First-principles data

cesium indium zinc fluoride CsInZnF6 (P312, #149) / GGA-PBEsol / bulk modulus: 32 GPa
Mg-Rh-Al compound Mg2RhAl3 (R-3m, #166) / HSE / bulk modulus: 99 GPa